Task: estimate the PBEsol result for GaAlN2 (P3m1) (+0.8% biaxial strain in the (0001) plane).
Answer: electron effective mass 0.25 mₑ

Task: estimate the PBEsol result for MgGa₂GeN₄ (Pmm2) ((001) in-plane biaxial strain of -1%).
Answer: energy relative to the unstrained structure 1.695 meV atom⁻¹ and average in-plane stress (tensile positive) -2.268 GPa

Q: What does PBEsol give for YSc₂InN₄ (P4/mmm)?
A: The compression modulus is 188 GPa.

Q: What does MACE-MPA-0 (machine-learned potential) give for Nb₃Co₃Ge₂Si (P6̄) (remark: without LO-TO splitting)?
A: The highest phonon wavenumber at q = 0 (without LO–TO splitting) is 391 1/cm.

Q: What does PBE0 give for InAlN2 (P3m1) (+1.5% biaxial strain in the (0001) plane, other dimensions held)?
A: The calculated minimum direct band gap is 2.557 eV.
In experiments on Al0.5In0.5N (alloy, wurtzite, P63mc), the optical gap is 2.56 eV (film, sputtered on sapphire, degenerate n-type 10^20-10^21 cm-3, Burstein-Moss shifted).

Task: estimate the SevenNet-0 (machine-learned potential) result for HfZr2TiO8 (C222) (+1.2% biaxial strain in the (001) plane).
Answer: atomic volume 14.1 Å^3/atom

Task: estimate the PBE result for Zr2CN (R-3m) (remark: doubtful).
Answer: atomic volume 12.5 Å^3/atom

Q: What does PBE give for MnAu (Pm3̄m) (remark: not the ground state)?
A: The net magnetization is 1.98 μB per atom.

Q: What does PBE give for In3Sn (Cmmm) (-1.5% biaxial strain in the (010) plane)?
A: The atomic volume is 27.2 Å^3/atom.

Task: estimate the rev-vdW-DF2 result for HfPtS₄ (P2/m) (remark: doubtful: it includes the strain energy of another functional's geometry).
Answer: formation enthalpy -1.11 eV per atom

Q: What does rigid-ion Morse (force field) give for Sr₂TiSnO₆ (I4/m) (under uniaxial strain of +3% in the [110] direction) (remark: doubtful)?
A: The energy relative to the unstrained structure is 6.407 meV atom⁻¹ and the stress along the uniaxial loading direction (positive for tension) is 5.166 GPa.

Q: What does PET-OMat-S (machine-learned potential) give for Mn₂Fe₂PtNi₅ (P4mm) (under uniaxial strain of +0.5% in the [001] direction)?
A: The atomic volume is 12.1 Å^3/atom.

Task: estimate the r2SCAN result for PbFCl-type SrFBr (remark: doubtful).
Answer: hole conductivity effective mass (directional harmonic mean) 1.257 mₑ

Task: estimate the PBEsol result for GeSiO₄ (C2) ((001) in-plane biaxial strain of +0.75%).
Answer: energy relative to the unstrained structure 0.164 meV atom⁻¹ and average in-plane stress (tensile positive) 0.457 GPa

Q: What does PBE give for MgCdZn₂O₄ (Amm2) ((001) in-plane biaxial strain of +1.2%)?
A: The cell parameter a is 3.395 Å, the cell parameter along the b axis is 8.090 Å, the cell parameter along the c axis is 8.272 Å, the crystal density is 4.846 g cm⁻³, the average nearest-neighbor distance is 2.022 Å and the shortest O–neighbor distance in the first coordination shell is 1.998 Å.

Q: What does PBE give for rock-salt zinc monoxide (Fm3̄m)?
A: The calculated minimum direct band gap is 2.289 eV.
Experiment gives ZnO (P63mc) a band gap of 3.4 eV (0 K).